Formula	Space group	Method	Result
Hf2ZrNbN4	Cmmm	PBEsol	D(E) averaged from about 0.4 eV below to about 0.4 eV above E_F 0.351 states/eV per atom
Cd4TeSe3	P-43m	optB88-vdW	Hill-averaged shear modulus G_H 12.84 GPa; Young's modulus (Voigt–Reuss–Hill average) 35.09 GPa; highest Γ-point phonon frequency of the simulation cell 168.5 1/cm; mixing energy relative to CdTe and CdSe in the F-43m structure 9.529 meV/atom; Hill-averaged Poisson ratio 0.366; longitudinal wave speed c_L in a polycrystal 3.370 km/s